Ti–W pair (neutral atoms, isolated), lowest-energy state found, with respect to the isolated atoms by scalar-relativistic ωB97M-V (remark: not checked against measurements) => interaction energy (0.7 Å apart) 640.9 eV, interaction energy (0.8 Å apart) 366.6 eV, interaction energy (0.9 Å apart) 213.0 eV
Rb–Hg pair (neutral atoms, isolated), lowest-energy state found, with respect to the isolated atoms by scalar-relativistic CCSD(T) (remark: not checked against measurements) => interaction energy (1.1 Å apart) 168.6 eV, interaction energy (1.2 Å apart) 111.4 eV, interaction energy (1.3 Å apart) 75.16 eV, interaction energy (1.4 Å apart) 51.57 eV, interaction energy (1.5 Å apart) 35.93 eV, interaction energy (1.6 Å apart) 25.43 eV
H–Si pair (neutral atoms, isolated), lowest-energy state found, with respect to the isolated atoms by scalar-relativistic LDA (remark: not checked against measurements) => interaction energy (0.25 Å apart) 233.5 eV, interaction energy (0.3 Å apart) 163.0 eV, interaction energy (0.35 Å apart) 119.9 eV, interaction energy (0.4 Å apart) 91.44 eV, interaction energy (0.45 Å apart) 71.27 eV, interaction energy (0.5 Å apart) 56.10 eV
an isolated pair of neutral Zn and Cd atoms, lowest electronic state found, relative to the separate atoms by scalar-relativistic CCSD(T) (remark: not checked against measurements) => interaction energy (2.6 Å apart) 0.324 eV, interaction energy (2.8 Å apart) 0.153 eV, interaction energy (3 Å apart) 0.065 eV
Ar–Fe pair (neutral atoms, isolated), lowest-energy state found, with respect to the isolated atoms by scalar-relativistic CCSD(T) (remark: not checked against measurements; less sure, as one determinant describes the pair poorly) => interaction energy (1.5 Å apart) 10.15 eV, interaction energy (2.2 Å apart) 1.152 eV
Re–Pt pair (neutral atoms, isolated), lowest-energy state found, with respect to the isolated atoms by scalar-relativistic r2SCAN (remark: not checked against measurements; lacks spin-orbit coupling, which matters here) => interaction energy (1.1 Å apart) 185.0 eV, interaction energy (1.2 Å apart) 113.0 eV, interaction energy (1.3 Å apart) 68.69 eV, interaction energy (1.4 Å apart) 40.95 eV, interaction energy (1.5 Å apart) 23.68 eV, interaction energy (1.6 Å apart) 12.97 eV
Se–Ta pair (neutral atoms, isolated), lowest-energy state found, with respect to the isolated atoms by scalar-relativistic PBE0 (remark: not checked against measurements; lacks spin-orbit coupling, which matters here) => interaction energy (1.6 Å apart) 9.582 eV, interaction energy (1.8 Å apart) -0.058 eV, interaction energy (2 Å apart) -3.848 eV
Ar–Tc pair (neutral atoms, isolated), lowest-energy state found, with respect to the isolated atoms by scalar-relativistic LDA (remark: not checked against measurements) => interaction energy (0.25 Å apart) 8280.4 eV, interaction energy (0.3 Å apart) 5474.6 eV, interaction energy (0.35 Å apart) 3808.3 eV, interaction energy (0.4 Å apart) 2647.7 eV, interaction energy (0.45 Å apart) 1891.0 eV, interaction energy (0.5 Å apart) 1392.4 eV
Zn–Hf pair (neutral atoms, isolated), lowest-energy state found, with respect to the isolated atoms by scalar-relativistic LDA (remark: not checked against measurements; lacks spin-orbit coupling, which matters here) => interaction energy (1.6 Å apart) 11.03 eV, interaction energy (1.8 Å apart) 4.467 eV, interaction energy (2 Å apart) 1.328 eV, interaction energy (2.2 Å apart) -0.110 eV, interaction energy (2.4 Å apart) -0.692 eV, interaction energy (2.6 Å apart) -0.849 eV
Na–Bi pair (neutral atoms, isolated), lowest-energy state found, with respect to the isolated atoms by scalar-relativistic CCSD(T) (remark: not checked against measurements; lacks spin-orbit coupling, which matters here) => interaction energy (2.6 Å apart) -0.754 eV
Te–Hf pair (neutral atoms, isolated), lowest-energy state found, with respect to the isolated atoms by scalar-relativistic ωB97M-V (remark: not checked against measurements) => interaction energy (0.9 Å apart) 451.5 eV, interaction energy (1 Å apart) 289.6 eV
an isolated pair of neutral Co and Br atoms, lowest electronic state found, relative to the separate atoms by scalar-relativistic ωB97M-V (remark: not checked against measurements) => interaction energy (0.25 Å apart) 9717.6 eV, interaction energy (0.3 Å apart) 6407.0 eV, interaction energy (0.35 Å apart) 4283.0 eV, interaction energy (0.4 Å apart) 2916.2 eV, interaction energy (0.45 Å apart) 2065.0 eV, interaction energy (0.5 Å apart) 1512.3 eV
an isolated pair of neutral V and As atoms, lowest electronic state found, relative to the separate atoms by scalar-relativistic Hartree-Fock (remark: not checked against measurements) => interaction energy (0.6 Å apart) 701.3 eV, interaction energy (0.7 Å apart) 425.3 eV, interaction energy (0.8 Å apart) 271.7 eV, interaction energy (0.9 Å apart) 176.2 eV, interaction energy (1 Å apart) 113.1 eV, interaction energy (1.1 Å apart) 72.92 eV
Ba–Pt pair (neutral atoms, isolated), lowest-energy state found, with respect to the isolated atoms by scalar-relativistic MP2 (remark: not checked against measurements; less sure, as one determinant describes the pair poorly) => interaction energy (0.8 Å apart) 887.4 eV
In–Pb pair (neutral atoms, isolated), lowest-energy state found, with respect to the isolated atoms by scalar-relativistic CCSD(T) (remark: not checked against measurements; lacks spin-orbit coupling, which matters here) => interaction energy (2 Å apart) 3.861 eV, interaction energy (2.2 Å apart) 0.791 eV, interaction energy (2.4 Å apart) -0.870 eV, interaction energy (2.6 Å apart) -1.588 eV
Sc–I pair (neutral atoms, isolated), lowest-energy state found, with respect to the isolated atoms by scalar-relativistic LDA (remark: not checked against measurements) => interaction energy (1.2 Å apart) 81.34 eV, interaction energy (1.3 Å apart) 55.01 eV, interaction energy (1.4 Å apart) 37.60 eV, interaction energy (1.5 Å apart) 25.10 eV, interaction energy (1.6 Å apart) 15.75 eV, interaction energy (1.8 Å apart) 4.647 eV
As–Ir pair (neutral atoms, isolated), lowest-energy state found, with respect to the isolated atoms by scalar-relativistic r2SCAN (remark: not checked against measurements; lacks spin-orbit coupling, which matters here) => interaction energy (1 Å apart) 196.9 eV, interaction energy (1.1 Å apart) 122.4 eV, interaction energy (1.2 Å apart) 74.86 eV, interaction energy (1.3 Å apart) 44.67 eV, interaction energy (1.4 Å apart) 25.61 eV, interaction energy (1.5 Å apart) 13.53 eV
Cd–Pt pair (neutral atoms, isolated), lowest-energy state found, with respect to the isolated atoms by scalar-relativistic CCSD(T) (remark: not checked against measurements) => interaction energy (0.9 Å apart) 466.5 eV, interaction energy (1 Å apart) 295.4 eV
Mn–Ir pair (neutral atoms, isolated), lowest-energy state found, with respect to the isolated atoms by scalar-relativistic ωB97M-V (remark: not checked against measurements; lacks spin-orbit coupling, which matters here) => interaction energy (1 Å apart) 137.8 eV, interaction energy (1.1 Å apart) 82.42 eV, interaction energy (1.2 Å apart) 48.59 eV, interaction energy (1.3 Å apart) 28.37 eV, interaction energy (1.4 Å apart) 16.45 eV, interaction energy (1.5 Å apart) 9.526 eV
an isolated pair of neutral Se atoms, lowest electronic state found, relative to the separate atoms by scalar-relativistic PBE0 (remark: not checked against measurements) => interaction energy (0.25 Å apart) 11673.6 eV, interaction energy (0.3 Å apart) 7521.7 eV, interaction energy (0.35 Å apart) 5023.3 eV, interaction energy (0.4 Å apart) 3514.0 eV, interaction energy (0.45 Å apart) 2506.4 eV, interaction energy (0.5 Å apart) 1829.6 eV
Mg–Ir pair (neutral atoms, isolated), lowest-energy state found, with respect to the isolated atoms by scalar-relativistic CCSD(T) (remark: not checked against measurements; lacks spin-orbit coupling, which matters here; less sure, as one determinant describes the pair poorly) => interaction energy (1.8 Å apart) 2.146 eV
Br–Rb pair (neutral atoms, isolated), lowest-energy state found, with respect to the isolated atoms by scalar-relativistic PBE0 (remark: not checked against measurements) => interaction energy (2.2 Å apart) -0.927 eV, interaction energy (2.4 Å apart) -2.710 eV
Cu–Br pair (neutral atoms, isolated), lowest-energy state found, with respect to the isolated atoms by scalar-relativistic PBE0 (remark: not checked against measurements) => interaction energy (1.2 Å apart) 37.10 eV, interaction energy (1.3 Å apart) 22.17 eV, interaction energy (1.4 Å apart) 12.58 eV, interaction energy (1.5 Å apart) 6.373 eV, interaction energy (1.6 Å apart) 2.383 eV, interaction energy (1.8 Å apart) -1.701 eV
an isolated pair of neutral Hg and Tl atoms, lowest electronic state found, relative to the separate atoms by scalar-relativistic PBE0 (remark: not checked against measurements) => interaction energy (1 Å apart) 407.2 eV, interaction energy (1.1 Å apart) 263.3 eV
Ar–Zn pair (neutral atoms, isolated), lowest-energy state found, with respect to the isolated atoms by scalar-relativistic PBE0 (remark: not checked against measurements) => interaction energy (1.8 Å apart) 4.263 eV, interaction energy (2 Å apart) 2.367 eV, interaction energy (2.2 Å apart) 1.365 eV, interaction energy (2.4 Å apart) 0.797 eV, interaction energy (2.6 Å apart) 0.462 eV, interaction energy (2.8 Å apart) 0.263 eV
B–Ti pair (neutral atoms, isolated), lowest-energy state found, with respect to the isolated atoms by scalar-relativistic CCSD(T) (remark: not checked against measurements) => interaction energy (0.1 Å apart) 8163.2 eV, interaction energy (0.125 Å apart) 5741.4 eV, interaction energy (0.15 Å apart) 4246.5 eV, interaction energy (0.2 Å apart) 2525.2 eV, interaction energy (0.25 Å apart) 1594.4 eV, interaction energy (0.3 Å apart) 1052.7 eV
H–Cs pair (neutral atoms, isolated), lowest-energy state found, with respect to the isolated atoms by scalar-relativistic MP2 (remark: not checked against measurements) => interaction energy (1.3 Å apart) 5.614 eV, interaction energy (1.4 Å apart) 3.675 eV, interaction energy (1.5 Å apart) 2.247 eV, interaction energy (1.6 Å apart) 1.175 eV, interaction energy (1.8 Å apart) -0.245 eV, interaction energy (2 Å apart) -1.033 eV
S–Ir pair (neutral atoms, isolated), lowest-energy state found, with respect to the isolated atoms by scalar-relativistic r2SCAN (remark: not checked against measurements) => interaction energy (0.3 Å apart) 7221.5 eV, interaction energy (0.35 Å apart) 4842.2 eV, interaction energy (0.4 Å apart) 3355.9 eV, interaction energy (0.45 Å apart) 2370.9 eV, interaction energy (0.5 Å apart) 1707.1 eV, interaction energy (0.6 Å apart) 943.3 eV
H–Ti pair (neutral atoms, isolated), lowest-energy state found, with respect to the isolated atoms by scalar-relativistic r2SCAN (remark: not checked against measurements; r2SCAN's free Ti atom has a configuration that isn't the lowest in CCSD(T)) => interaction energy (1.4 Å apart) -1.713 eV
He–Mg pair (neutral atoms, isolated), lowest-energy state found, with respect to the isolated atoms by scalar-relativistic Hartree-Fock (remark: not checked against measurements) => interaction energy (2 Å apart) 0.818 eV, interaction energy (2.2 Å apart) 0.571 eV, interaction energy (2.4 Å apart) 0.392 eV, interaction energy (2.6 Å apart) 0.265 eV, interaction energy (2.8 Å apart) 0.176 eV, interaction energy (3 Å apart) 0.116 eV
isolated neutral Cr–Cr atom pair, lowest-energy state found, with respect to the isolated atoms by scalar-relativistic CCSD(T) (remark: not checked against measurements) => interaction energy (0.25 Å apart) 6571.1 eV, interaction energy (0.3 Å apart) 4201.3 eV, interaction energy (0.35 Å apart) 2816.4 eV, interaction energy (0.4 Å apart) 1978.1 eV, interaction energy (0.45 Å apart) 1442.7 eV, interaction energy (0.5 Å apart) 1050.2 eV
Ar–Sr pair (neutral atoms, isolated), lowest-energy state found, with respect to the isolated atoms by scalar-relativistic r2SCAN (remark: not checked against measurements) => interaction energy (0.6 Å apart) 740.9 eV, interaction energy (0.7 Å apart) 467.4 eV, interaction energy (0.8 Å apart) 309.6 eV, interaction energy (0.9 Å apart) 208.2 eV, interaction energy (1 Å apart) 140.2 eV, interaction energy (1.1 Å apart) 96.60 eV